Calculated properties

When CoNi2Cu (space group R3m) (+2.4% uniaxial strain along [11-20]) is calculated with DFT (PBEsol), the net magnetic moment is 0.70 μB per atom.

When double perovskite La2CrFeO6 (space group R-3) (-3% uniaxial strain along [0001]) is calculated with WC (remark: not the ground state), the net magnetic moment is 0.76 μB per atom.

We ran PBE+U on Al3Ba2EuGa2 (space group P6_3/mmc, No. 194) and found that its net magnetic moment is 0.00 μB per atom.

When AlFe (space group Pm-3m, No. 221) is calculated with DFT-LDA, the net magnetic moment is 0.33 μB per atom.

We ran DFT (PBEsol) on FeMnNi2 (space group Cmmm, No. 65) (+1.2% biaxial strain parallel to (100)) and found that its net magnetic moment is 0.00 μB per atom.

When CoNi2O6Te (space group R3, No. 146) (+3% biaxial strain parallel to (0001)) is calculated with DFT (PBE), the net magnetic moment is 0.30 μB per atom.

We ran DFT (PBE) on Fe4Ni (space group C2/m, No. 12) (ε_biax = +3% in the (100) plane, all other strains zero) and found that its net magnetic moment is 2.21 μB per atom. In the lab, unstrained Fe0.8Ni0.2 (alloy) shows a saturation moment per atom of 2.22 μB.

When MoCrBi4 (space group C2) is calculated with DFT-LDA, the net magnetic moment is 0.00 μB per atom.

We ran RPBE on CrNbO4 (space group Cmmm, No. 65) and found that its net magnetic moment is 0.50 μB per atom.

We ran DFT (PBE) on NiCoCu2In2 (space group P-6m2) and found that its net magnetic moment is 0.12 μB per atom.

We ran DFT (PBEsol) on S8TaTi2V (space group Cmm2, No. 35) (+1% biaxial strain parallel to (100)) and found that its net magnetic moment is 0.11 μB per atom.

We ran DFT (PBE) on S9SeSn4V (space group P3m1, No. 156) and found that its net magnetic moment is 0.07 μB per atom.

When double perovskite Ba2MoNiO6 is calculated with PBE+U, the net magnetic moment is 0.00 μB per atom.

When MoSe4V (space group Cmmm, No. 65) is calculated with DFT-LDA, the net magnetic moment is 0.05 μB per atom.

We ran WC on AlBi2O6Ru (space group C2/m, No. 12) and found that its net magnetic moment is 0.08 μB per atom.

We ran DFT-LDA on Co3Cu3Pt2 (space group P4mm, No. 99) ([001]–[110] shear strain: +5.4%) and found that its net magnetic moment is 0.68 μB per atom.